DFT results

At the r2SCAN+rVV10 level, a nonpolar o-phase (Pbcn) Hf<sub>0.5</sub>Zr<sub>0.5</sub>O<sub>2</sub> (100) film with 6 layers of metal ions and vacuum on both sides (indexed on a 4.9 × 5.7 × 5.2 Å cell, Hf and Zr in alternate planes, with 2 H2O taken up on each face per 30 Å² cell) (remark: not checked against measurements; sensitive to the arrangement of H; the k-mesh can miss a band edge) shows an ionisation energy I (mean of top and bottom faces) of 7.49 eV, an E<sub>vac</sub> − E<sub>CBM</sub> averaged over both faces of 2.21 eV and a theoretical bandgap energy (counting any surface states) of 5.3 eV.

At the one-shot HSE06 on r2SCAN+rVV10 orbitals and geometries level, an unsupported 8-cation-layer (101) slab cleaved from ferroelectric o-HfO<sub>2</sub> (Pca21) (polar axis c, with 1 H2O taken up on each face and 1 × (H⁺ taken off on the positive face and H⁺ added on the negative face) per 36 Å² cell) (remark: this method missed its lab check; sensitive to the arrangement of H; the k-mesh can miss a band edge) shows an ionisation potential from the bulk valence band maximum at the positively polarised face of 7.12 eV and an IE from the bulk valence band edge (P⁻ face) of 7.38 eV.

According to r2SCAN+rVV10, an isolated slab with 8 metal-atom layers built from bulk P21/c ZrO<sub>2</sub> in the (-101) orientation (with 2 × (O replaced by 2 F) on each face per 35 Å² cell) (remark: the same calculation in HSE06 missed its lab check; the k-mesh can miss a band edge) has an ionisation energy I from bulk E<sub>v</sub> (mean of top and bottom faces) of 8.55 eV.